DFT results

PBEsol ΔSCF on r²SCAN+rVV10 geometries predicts that a surface Si atom (bonded to 4 Ni and Si, and to O of the adsorbate; 0.1 Å above the adsorbate-free surface's top heavy atom; one of 3 alike) beside intact adsorbed Ti(OMe)4 on bare NiSi (010) substrate (Pnma axes, b < a, c) (coverage = 0.89/nm2) (remark: its lab check passed, but had no case like this; the thin slab distorts; the surface is metastable, as it has a lower form; partly dissociated, with a bond stretched by over 18%) has a binding energy of the Si 2p3/2 photoemission line (zero at the Fermi level, calibrated using one measured line) of 100.16 eV and a Si 2p3/2 binding energy shift relative to the substrate peak of 0.39 eV.

PBEsol ΔSCF on r²SCAN+rVV10 geometries predicts that a Si atom (bonded to 4 H, and to 3 Ru of the surface) of intact adsorbed SiH3 on 1 ML H(fcc)/Ru(0001) (coverage = 0.99/nm2) (remark: its lab check passed, but had no case like this; a bond of the surface opens) has a binding energy of the Si 2p3/2 photoemission line (zero at the Fermi level, calibrated using one measured line) of 99.99 eV.

HSE06 ΔSCF on r²SCAN+rVV10 geometries predicts that a Si atom (in C6H18ClInSbSi2; bonded to 3 C and Sb; one of 2 alike) of the adsorbed product of the step O-InCl2* + Sb(SiMe3)3 → O-InCl(Sb(SiMe3)2)* + SiMe3Cl (earlier: InCl3 monomer binds at O-H and loses Cl as HCl) on α-cristobalite SiO2 (101) with silanol number αOH = 4.9 nm⁻² (single silanols) (coverage = 0.61/nm2) (remark: its lab check passed, but had no case like this; the product may have lower forms; less sure, as electrons probably drifted into a level that the hole pulls down) has a binding energy Eb of the silicon 2p3/2 level with respect to the vacuum level of the surface without adsorbates (calibrated to one measured line) of 105.69 eV and a Si 2p3/2 binding energy shift relative to the substrate peak of -3.00 eV.

HSE06 ΔSCF on r²SCAN+rVV10 geometries gives a surface Si atom (bonded to 4 Si, and to Ru of the adsorbate; 1.9 Å below the adsorbate-free surface's top heavy atom) beside reacted RuO4 (split into HO3Ru (with H from the slab, on Si) and O (on Si)) on Si(110) slab with every first-layer Si singly terminated by H (coverage = 0.80/nm2) (remark: its lab check passed, but had no case like this; other products may be lower) a binding energy Eb of the silicon 2p3/2 level with respect to the vacuum level of the surface without adsorbates (calibrated to one measured line) of 104.34 eV and a Si 2p3/2 binding energy shift relative to the substrate peak of 0.38 eV.

RPBE ΔSCF on r²SCAN+rVV10 geometries gives a Si atom (in Cl5Si2; bonded to 2 Cl and Si, and to Al of the surface) of reacted Si2Cl6 (split into Cl5Si2 (on Al) and Cl (on Al)) on Al(111) (clean surface) (coverage = 0.91/nm2) (remark: its lab check passed, but had no case like this; other products may be lower) a binding energy of the Si 2p3/2 photoemission line (zero at the Fermi level, calibrated using one measured line) of 101.01 eV.